Compound	System	Theory	Remark	Result
Si(SiH3)3-H + H2O2 reaction (aqueous Si-H oxidation, cluster model of Si)	6 additional explicit water molecules, 1 M etchant, single-step oxidation	ωB97M-V/C-PCM//B3LYP-D4	this method missed its lab check; the change with temperature is unreliable	common logarithm of the transition-state theory (TST) rate per bond per second in 1 molar etchant at 80 °C -11.1
reaction of NH3 with Al(OH)2(H2O)–NHAl(OH)2(H2O) (model compound for AlN) that cleaves the Al–N linkage in aqueous solution	3 extra explicit H2O, [etchant] = 1 M, incoming ligand coordinates to the metal first	ωB97M-V/SMD//B3LYP-D4	this method missed its lab check; the change with temperature is unreliable; the metal has fewer neighbors than in many solids, so may react far more easily than its film; the metal may hold too few waters; ωB97M-V's barriers on metals are below measured ones; forms with a further bridge, which can be much lower, were left out	common logarithm of the transition-state theory (TST) rate per bond per second in 1 molar etchant at 80 °C 3.8
HCl-induced splitting of the Si–N bond in a water-solvated silicon nitride cluster (Si(NH2)2F-NHSiH3)	microsolvated by 3 additional H2O, c(preassociated etchant) = 1 mol/L, associative path	PBE0-D3(BJ)/SMD//B3LYP-D4	this method missed its lab check; the change with temperature is unreliable; probably overstates the barrier, as another protonated group would leave first; another of the molecules may react from a side branch more easily; ωB97M-V's Si-N barriers are far below those from measured etch rates	log10(k_Eyring/s⁻¹) per bond at 80 °C with 1 mol/L pre-associated etchant 1.6
the aqueous cleavage of the Si-Sb bond of Si(OH)3-SbH2 (a cluster model of antimony-doped silicon) by water	3 further explicit waters, in pure water, associative path	ωB97M-V/C-PCM//B3LYP-D4	this method missed its lab check; the change with temperature is unreliable	log10 of the Eyring rate constant per bond (s⁻¹) in pure water at 80 °C 2.9; log10 of the Eyring rate constant per bond (s⁻¹) in pure water at 160 °C 3.2
aqueous Si-P hydrolysis of the model cluster Si(OH)3-PH2 (representing phosphorus-doped Si)	associative route in pure H₂O, 3 explicit waters in addition to the reactants	PBE0-D3(BJ)/SMD//B3LYP-D4	this method missed its lab check; the change with temperature is unreliable	log10 of the Eyring rate constant per bond (s⁻¹) in pure water at 80 °C -1.0; log10 of the Eyring rate constant per bond (s⁻¹) in pure water at 160 °C -0.2
Ge–Si bond cleavage in GeH(SiH3)2-SiH3 (SiGe cluster model) by OH⁻ and N(CH3)4⁺ in aqueous solution	3 additional explicit water molecules, 1 M preassociated etchant, direct pathway without adduct formation	r2SCAN-D4/SMD//B3LYP-D4	this method missed its lab check; the change with temperature is unreliable; ωB97M-V's barriers for Ge and SiGe are far above those from measured etch rates	log10(k_Eyring/s⁻¹) per bond at 80 °C with 1 mol/L pre-associated etchant -6.0
rupture of the Si-N bond of Si(NH2)(OH)2-NHSiH3 (cluster model of silicon nitride) in aqueous solution by the anion HO2⁻ with its O-O bond kept	3 added explicit waters, c(etchant) = 1 mol/L, along the associative path	LC-ωPBE-D3(BJ)/SMD//B3LYP-D4	this method missed its lab check; the change with temperature is unreliable; a deeper minimum may come first, from which it would be higher; ωB97M-V's Si-N barriers are far below those from measured etch rates	common logarithm of the transition-state theory (TST) rate per bond per second in 1 molar etchant at 80 °C 5.4
the aqueous cleavage of the Si-O bond of Si(OH)2-O in the ring Si(OH)2O(SiH2O)3 (a cluster model of SiO2) by HO2⁻ (keeping its O-O bond)	3 further explicit waters, etchant at 1 mol/L, associative path	LC-ωPBE-D3(BJ)/SMD//B3LYP-D4	this method missed its lab check; the change with temperature is unreliable	common logarithm of the transition-state theory (TST) rate per bond per second in 1 molar etchant at 80 °C 3.4
aqueous cleavage of the Si-N bond of Si(OSiH3)2(NH2)-NHSiH3 (a cluster model of silicon oxynitride) by HO2⁻ (keeping its O-O bond)	3 added explicit waters, c(etchant) = 1 mol/L, along the associative path	LC-ωPBE-D3(BJ)/SMD//B3LYP-D4	this method missed its lab check; the change with temperature is unreliable; probably overstates the barrier, as another protonated group would leave first; ωB97M-V's Si-N barriers are far below those from measured etch rates	common logarithm of the transition-state theory (TST) rate per bond per second in 1 molar etchant at 80 °C 4.6
aqueous cleavage of the Si-O bond of SiH2(SiH3)-OH (a cluster model of silicon) by F⁻	3 added explicit waters, c(etchant) = 1 mol/L, along the associative path	ωB97M-V/C-PCM//B3LYP-D4	this method missed its lab check; rough, as its top isn't a saddle	common logarithm of the transition-state theory (TST) rate per bond per second in 1 molar etchant at 25 °C -3.6
reaction of the silicon oxynitride model cluster Si(OSiH3)(NH2)2-NHSiH3 with aqueous H2F3⁻ to break the Si–N bond	3 added explicit waters, c(etchant) = 1 mol/L, along the associative path	r2SCAN-D4/SMD//B3LYP-D4	this method missed its lab check; the change with temperature is unreliable; probably overstates the barrier, as another protonated group would leave first; ωB97M-V's Si-N barriers are far below those from measured etch rates	common logarithm of the transition-state theory (TST) rate per bond per second in 1 molar etchant at 80 °C 4.5
the aqueous cleavage of the Si-O bond of Si(OH)3-OAl(OH)3⁻ (a cluster model of a silicate of Al) by F⁻	3 further explicit waters, etchant at 1 mol/L, associative path	LC-ωPBE-D3(BJ)/SMD//B3LYP-D4	this method missed its lab check; the change with temperature is unreliable; continuum solvation is poor at so high a charge; the metal has fewer neighbors than in many solids, so may react far more easily than its film; the metal may hold too few waters; forms with a further bridge, which can be much lower, were left out	common logarithm of the transition-state theory (TST) rate per bond per second in 1 molar etchant at 80 °C -4.2
aqueous-phase oxidation of the Si-Si bond of SiH3-SiH3 (Si cluster model) by H2SO5	1 mol dm⁻³ preassociated etchant, 3 further water molecules treated explicitly, oxidation in one elementary step	r2SCAN-D4/SMD//B3LYP-D4	this method missed its lab check; the change with temperature is unreliable; another saddle is lower in this method	log10(k_Eyring/s⁻¹) per bond at 80 °C with 1 mol/L pre-associated etchant -1.8; log10(k_Eyring/s⁻¹) per bond at 130 °C with 1 mol/L pre-associated etchant -1.1
aqueous cleavage of the Si-O bond of Si(OH)3-OC(O)CH3 (a cluster model of deposited SiO2) by water	associative route in pure H₂O, 3 explicit waters in addition to the reactants	LC-ωPBE-D3(BJ)/SMD//B3LYP-D4	this method missed its lab check; the change with temperature is unreliable; rough, as its top isn't a saddle	log10 of the Eyring rate constant per bond (s⁻¹) in pure water at 80 °C 5.0; log10 of the Eyring rate constant per bond (s⁻¹) in pure water at 160 °C 4.9
the aqueous cleavage of the Ge-O bond of Ge(OGeH3)2(OH)-OGeH3 (a cluster model of GeO2) by F⁻	3 further explicit waters, etchant at 1 mol/L, associative path	PBE0-D3(BJ)/SMD//B3LYP-D4	this method missed its lab check; the change with temperature is unreliable	common logarithm of the transition-state theory (TST) rate per bond per second in 1 molar etchant at 80 °C -0.3
H3PO4-induced splitting of the Si–N bond in a water-solvated silicon nitride cluster (SiF3-NHSiH3)	2 added explicit waters, c(etchant) = 1 mol/L, along the associative path	LC-ωPBE-D3(BJ)/SMD//B3LYP-D4	this method missed its lab check; the change with temperature is unreliable; rough, as its top isn't a saddle; ωB97M-V's Si-N barriers are far below those from measured etch rates	common logarithm of the transition-state theory (TST) rate per bond per second in 1 molar etchant at 80 °C 5.3; common logarithm of the transition-state theory (TST) rate per bond per second in 1 molar etchant at 160 °C 6.4
Si(OH)3-SiH2F + CH3CO3H reaction (aqueous Si-Si oxidation, cluster model of Si)	stepwise oxidative pathway, 1 M etchant, 3 added explicit waters	ωB97M-V/C-PCM//B3LYP-D4	this method missed its lab check; the change with temperature is unreliable; a lower path may exist	common logarithm of the transition-state theory (TST) rate per bond per second in 1 molar etchant at 80 °C 1.8
reaction of HF with Ge(SiH3)3–OH (model compound for SiGe) that cleaves the Ge–O linkage in aqueous solution	3 more waters included explicitly, 1 mol dm⁻³ etchant, proceeds directly with no adduct	LC-ωPBE-D3(BJ)/SMD//B3LYP-D4	this method missed its lab check; the change with temperature is unreliable	common logarithm of the transition-state theory (TST) rate per bond per second in 1 molar etchant at 80 °C 1.4
Si–Si bond rupture on H₂O attack in aqueous medium (silicon represented by the cluster Si(SiH3)(OH)2–SiH3)	associative route in pure H₂O, 6 explicit waters in addition to the reactants	PBE0-D3(BJ)/SMD//B3LYP-D4	this method missed its lab check; the change with temperature is unreliable	log10 of the Eyring rate constant per bond (s⁻¹) in pure water at 80 °C 0.1; log10 of the Eyring rate constant per bond (s⁻¹) in pure water at 160 °C 0.6
the aqueous cleavage of the Al-N bond of Al(OH)F(H2O)-NHAl(OH)2(H2O) (a cluster model of AlN) by OH⁻	3 further explicit waters, etchant at 1 mol/L, hydrolysis	LC-ωPBE-D3(BJ)/SMD//B3LYP-D4	this method missed its lab check; the change with temperature is unreliable; the metal has fewer neighbors than in many solids, so may react far more easily than its film; the metal may hold too few waters; ωB97M-V's barriers on metals are below measured ones; forms with a further bridge, which can be much lower, were left out	common logarithm of the transition-state theory (TST) rate per bond per second in 1 molar etchant at 80 °C 5.3
oxidation of the Si-Si bond in the silicon cluster model Si(SiH3)(OH)2-SiH3 by H2O2 in aqueous solution	stepwise oxidative pathway, 1 M etchant, 6 added explicit waters	r2SCAN-D4/SMD//B3LYP-D4	this method missed its lab check; the change with temperature is unreliable	common logarithm of the transition-state theory (TST) rate per bond per second in 1 molar etchant at 80 °C 3.2
reaction in which HF2⁻ cleaves the Zr–N bond of ZrF3-NH2, a model fragment of an oxidised zirconium nitride surface, in an aqueous medium	3 extra explicit H2O, [etchant] = 1 M, incoming ligand coordinates to the metal first	DLPNO-CCSD(T)/CBS//B3LYP-D4 plus ωB97M-V/SMD solvation	this method missed its lab check; the change with temperature is unreliable; the metal has fewer neighbors than in many solids, so may react far more easily than its film; the metal may hold too few waters; ωB97M-V's barriers on metals are below measured ones	common logarithm of the transition-state theory (TST) rate per bond per second in 1 molar etchant at 80 °C 5.5
the aqueous cleavage of the Si-C bond of Si(OH)F2-CH3 (a cluster model of a low-k organosilicate) by NH2O⁻	3 further explicit waters, etchant at 1 mol/L, associative path	PBE0-D3(BJ)/SMD//B3LYP-D4	this method missed its lab check; the change with temperature is unreliable	common logarithm of the transition-state theory (TST) rate per bond per second in 1 molar etchant at 80 °C -4.9
cleavage of the Si-O bond in Si(CH2SiH3)(OH)2-OSiH3 by aqueous HF2⁻, a cluster model for low-k dielectrics and silane monolayers	3 added explicit waters, c(etchant) = 1 mol/L, along the associative path	ωB97M-V/C-PCM//B3LYP-D4	this method missed its lab check; the change with temperature is unreliable	common logarithm of the transition-state theory (TST) rate per bond per second in 1 molar etchant at 80 °C 2.7
aqueous oxidation of the Si-Ge bond of SiH2-Ge on an edge of a ten-atom cage cut from silicon and capped with H, as on a (100) face, with Si elsewhere (a cluster model of SiGe) by HO2⁻	stepwise oxidative pathway, 1 M etchant, 3 added explicit waters	LC-ωPBE-D3(BJ)/SMD//B3LYP-D4	this method missed its lab check; the change with temperature is unreliable; ωB97M-V's barriers for Ge and SiGe are far above those from measured etch rates	common logarithm of the transition-state theory (TST) rate per bond per second in 1 molar etchant at 80 °C -0.8
the aqueous cleavage of the Ge-Ge bond of GeH2-Ge on an edge of a ten-atom cage cut from germanium and capped with H, as on a (100) face (a cluster model of germanium) by F⁻	3 further explicit waters, etchant at 1 mol/L, direct path with no adduct	ωB97M-V/C-PCM//B3LYP-D4	this method missed its lab check; the change with temperature is unreliable; ωB97M-V's barriers for Ge and SiGe are far above those from measured etch rates	common logarithm of the transition-state theory (TST) rate per bond per second in 1 molar etchant at 80 °C -11.1
Si–Si oxidation reaction between the HO2⁻ anion and the SiF3–SiH2OH molecular cluster model of silicon in water	stepwise oxidative pathway, 1 M etchant, 3 added explicit waters	PBE0-D3(BJ)/SMD//B3LYP-D4	this method missed its lab check; the change with temperature is unreliable	common logarithm of the transition-state theory (TST) rate per bond per second in 1 molar etchant at 80 °C 5.0
oxalic-acid-induced rupture of the W-O linkage in the WO2(OH)-OWO2OH cluster (a model of WO3) in aqueous solution	3 extra explicit H2O, [etchant] = 1 M, incoming ligand coordinates to the metal first	r2SCAN-D4/SMD//B3LYP-D4	this method missed its lab check; the change with temperature is unreliable; the metal has fewer neighbors than in many solids, so may react far more easily than its film; the metal may hold too few waters; ωB97M-V's barriers on metals are below measured ones; forms with a further bridge, which can be much lower, were left out	common logarithm of the transition-state theory (TST) rate per bond per second in 1 molar etchant at 80 °C 6.3
cleavage of the B–O bond in the borosilicate glass model cluster B(OH)2–OSi(OH)3 by aqueous H3PO4 in the presence of H3O⁺	microsolvated by 3 additional H2O, c(preassociated etchant) = 1 mol/L, associative path	PBE0-D3(BJ)/SMD//B3LYP-D4	this method missed its lab check; the change with temperature is unreliable	log10(k_Eyring/s⁻¹) per bond at 80 °C with 1 mol/L pre-associated etchant 2.4; log10(k_Eyring/s⁻¹) per bond at 160 °C with 1 mol/L pre-associated etchant 2.2
cleavage of the Ge–Ge bond in the Ge cluster model Ge(GeH3)(OH)2-GeH3 by aqueous OH⁻	6 added explicit waters, c(etchant) = 1 mol/L, along the associative path	r2SCAN-D4/SMD//B3LYP-D4	this method missed its lab check; the change with temperature is unreliable; ωB97M-V's barriers for Ge and SiGe are far above those from measured etch rates	common logarithm of the transition-state theory (TST) rate per bond per second in 1 molar etchant at 80 °C 3.4
oxidation of the Si-Si bond of Si(OH)F-Si by H2O2 with HCl in water, on an edge of a ten-atom silicon cage capped with H as on a (100) face (cluster model)	+3 explicit H2O, [preassociated etchant] = 1 M, stepwise oxidation	r2SCAN-D4/SMD//B3LYP-D4	this method missed its lab check; the change with temperature is unreliable	log10(k_Eyring/s⁻¹) per bond at 80 °C with 1 mol/L pre-associated etchant 4.1
aqueous hydrolysis of [BF3-F]⁻ at its B–F bond with the help of HF	3 more waters included explicitly, 1 mol dm⁻³ etchant, proceeds directly with no adduct	ωB97M-V/C-PCM//B3LYP-D4	this method missed its lab check; the change with temperature is unreliable	common logarithm of the transition-state theory (TST) rate per bond per second in 1 molar etchant at 80 °C -9.0